Computed values

Q: What does DFT (r2SCAN) give for tetragonal Pd₂Cu₃ (P4/mmm)?
A: The average volume per atom is 12.9 A^3/atom.

Q: What does DFT (r2SCAN) give for LaMgPt (Pnma)?
A: The average volume per atom is 23.4 A^3/atom.

Q: What does DFT (r2SCAN) give for tetragonal Sr₂Pd₃ZnGa₄ (P4̄m2)?
A: The average volume per atom is 20.0 A^3/atom.

Task: estimate the r2SCAN+U+rVV10 result for K3TlMn2Cl9 (P-3m1).
Answer: average volume per atom 27.4 A^3/atom

Task: estimate the r2SCAN+U result for trigonal RaFeOsO₆ (P312).
Answer: average volume per atom 15.4 A^3/atom

Q: What does r2SCAN+rVV10 give for Cs2RhBr2F4 (I4/mmm)?
A: The average volume per atom is 23.3 A^3/atom.

Q: What does DFT (r2SCAN) give for tetragonal CoNi₆Zn (P4/mmm)?
A: The average volume per atom is 10.8 A^3/atom.

Task: estimate the r2SCAN+rVV10 result for monoclinic KSbS₃ (P2₁).
Answer: average volume per atom 28.1 A^3/atom

Q: What does DFT (r2SCAN) give for tetragonal Sc₃Pt₂In (P4/mmm)?
A: The average volume per atom is 19.4 A^3/atom.

Task: estimate the r2SCAN+rVV10 result for NaHgAlCl6 (C2).
Answer: average volume per atom 28.6 A^3/atom

Task: estimate the DFT (r2SCAN) result for tetragonal FeRh₄Cu (P4/mmm).
Answer: average volume per atom 13.2 A^3/atom

Q: What does DFT (r2SCAN) give for rhombohedral TlRh(CO₃)₂ (R3̄)?
A: The average volume per atom is 12.9 A^3/atom.

Task: estimate the DFT (r2SCAN) result for tetragonal Ti₃Rh₂Ir (P4/mmm).
Answer: average volume per atom 14.8 A^3/atom

Q: What does DFT (r2SCAN) give for monoclinic Rb₂ZrMo₃O₁₂ (C2/c)?
A: The average volume per atom is 18.4 A^3/atom.

Q: What does DFT (r2SCAN) give for rhombohedral La₆Ru₂IrAu (R3)?
A: The average volume per atom is 30.6 A^3/atom.

Task: estimate the DFT (r2SCAN) result for orthorhombic La₂Ni₅Zn₅ (Pmmm).
Answer: average volume per atom 15.7 A^3/atom

Task: estimate the r2SCAN+rVV10 result for triclinic C₁₂H₁₅ClN₄O₇ (P1̄).
Answer: average volume per atom 9.2 A^3/atom

Task: estimate the DFT (r2SCAN) result for BaCaAg2 (P4/mmm).
Answer: average volume per atom 29.3 A^3/atom

Q: What does DFT (r2SCAN) give for AuGeTe (P3m1)?
A: The average volume per atom is 22.7 A^3/atom.

Q: What does r2SCAN+rVV10 give for monoclinic K₃Bi₂CrSe₆ (C2/m)?
A: The average volume per atom is 27.8 A^3/atom.

Task: estimate the DFT (r2SCAN) result for monoclinic La₅Mg₈Sn₈ (C2/m).
Answer: average volume per atom 28.3 A^3/atom

Q: What does r2SCAN+U give for tetragonal AgUF₆ (P4₂/mcm)?
A: The average volume per atom is 16.0 A^3/atom.

Q: What does DFT (r2SCAN) give for orthorhombic FeNi₂Pd₆ (Fmmm)?
A: The average volume per atom is 13.8 A^3/atom.

Q: What does DFT (r2SCAN) give for orthorhombic SrAu₅Sb₂ (Immm)?
A: The average volume per atom is 23.1 A^3/atom.